| compound | system | theory | remark | result |
|---|---|---|---|---|
| H/Si(001)-(2×1), H-covered everywhere but the reaction site | reaction SiHCl3(g) → SiHCl2* + Cl* (dissociative adsorption) at neighbouring atoms of two dimers in one row (bare Si and bare Si), 2.36 nm² cell | HSE06-D3(BJ)//r²SCAN+rVV10 | not checked against measurements | E_ads before reaction (negative = bound) -0.59 eV; energy of the product relative to the separated reactants -2.81 eV |
| amorphous SiO2 surface with a coverage of 4.1 OH/nm² | etch step (*O)Si(OH)3 + H2O(g) → *OH + Si(OH)4(g) (H2O breaking the last Si-O back bond; once the site has reacted with 2 H2O), at the Si that starts bonded to O at 1.62, O at 1.63, O at 1.63 and O at 1.63 Å, whose 1.63 Å bond breaks, 1.45 nm² cell | rev-vdW-DF2//r²SCAN+rVV10 | not checked against measurements; one patch of a glass that a learned potential made; one site of one small amorphous model; the surface is metastable, as it has a lower form | adsorption energy E_ads before reaction (negative = exothermic) -0.65 eV; overall reaction energy (isolated reactants to isolated products) 0.70 eV; reaction energy before product desorption (relative to isolated reactants) -0.02 eV; desorption energy of the gas-phase product 0.73 eV |